Simulation summary

Fe2O3 (0001) (R-3c), 8.8 Å film by DFT-PBEsol → work function Φ 3.81 eV; vs measured: Fe2O3 (α, R-3c): work function = 4.5 eV (single crystal, (0001) face, ion-bombarded surface)
HfTi2N3 (I4/mmm), neutral N vacancy defect (next to 4 Hf and 2 Ti), 30-atom cell by optB88-vdW → density of states within about 0.4 eV of the Fermi energy 0.406 states/eV per atom
Se (P3121), neutral single vacancy, 27-atom cell, from the pure elements by PBE+D4 (remark: doubtful: it includes the strain energy of another functional's geometry) → defect formation enthalpy ΔHf 1.30 eV
LiPd2Sn (Fm-3m), (110) surface, 9.0 Å film by DFT (r2SCAN) (remark: doubtful: it includes the strain energy of another functional's geometry) → surface energy γ 0.95 J/m2
C15 YAl2, Pb replacing Al, 1 in 16 by DFT-PBE → substitutional energy 0.85 eV
ZrO2 (P42/nmc), (100) surface, 7.2 Å film by DFT (r2SCAN) (remark: doubtful: the cells may differ in a second way, such as a distortion that only some of them made, so their differences needn't come from the stated change) → surface energy γ 1.20 J/m2; vs measured: ZrO2 (tetragonal, P42/nmc): mean surface energy = 0.9 J/m² (powder, nanostructure, surface enthalpy, nanocrystalline, area from XRD crystallite size, oxide melt solution calorimetry)
CrS2 (110) (I-42d), 5.4 Å film by DFT (LDA) → net spin moment 0.68 μB per atom
TaTi2NbO8 (Pmmm) by DFT (r2SCAN) (remark: doubtful: the cell and its end members may not have kept one structure) → ΔE_mix vs. Pmmm TaNb3O8 and Pmmm TaTi3O8 -19.38 meV per atom